{"compound": "ferroelectric LiNbO3", "system": "started as Cc", "method": "RPBE", "remark": "doubtful: it includes the strain energy of another functional's geometry", "energy per atom referenced to the R-3c structure [meV per atom]": -29.85}